Calculated properties

Calculations on a thin film exposing the (110) face of indium(III) arsenide (about 9 Å thick, with P for the outermost As) with PBE+D3(BJ) yield an ionization potential of 5.10 eV.

Calculations on a neutral Ni vacancy in Fe3Co2Ni (P4/mmm) (24-atom cell) with DFT (PBEsol) yield a density of states within about 0.4 eV of the Fermi level of 0.873 states/eV per atom, a spin polarisation near the Fermi level of -66.17 %, a net spin moment of the cell of 49.31 μB and a largest spin moment on one atom of 2.763 μB.

Calculations on Co3 Mn3 O4 S2 (C2/m) with DFT (PBEsol) yield a mean distance from S to its 6 nearest neighbours of 2.252 Å and a mean distance from O to its 6 nearest neighbours of 2.162 Å.

With hybrid DFT (HSE06), we obtain for a Cd1 Cs2 F4(001) slab (I4/mmm) (22.3 Å film) a computed band gap of 5.86 eV.

Calculations on a 2D form of molybdenum(IV) sulfide with hybrid DFT (HSE06) yield an electron affinity of 4.17 eV.

With MACE-MPA-0 (machine-learned potential), we obtain for Al1 Ga1 Sb2 (Cm) a formation energy of 0.04 eV per atom.

With CHGNet 0.3.0+D3(BJ) (machine-learned potential), we obtain for a Cs2 Hg1 O2(110) slab (I4/mmm) (6.4 Å film) a surface energy of 0.21 J/m².

Calculations on the (100) surface of LiFeAs (P4/nmm) (3.8 Å film) with revPBE yield a work function of 3.86 eV.